UAu2Bi2 (P63/mmc) was studied in DFT-r2SCAN, where its largest atomic moment equals 2.57 μB, its magnetisation equals 0.00 T, its size of the spin polarisation at Fermi level equals 0.0 % and its lead of parallel spins over the best other order equals -129 meV per magnetic atom.